First-principles data

O vacancy with added H near the interface of SiO2 on 4H-SiC(11-20), in the amorphous SiO2, 0.6 Å away from interface 1 by HISS (remark: one site in one model; the passivant doesn't stay bonded at the defect; the same calculation in HSE06 missed its lab check) -> ε(+1/-1) − E_VBM, 4H-SiC 2.04 eV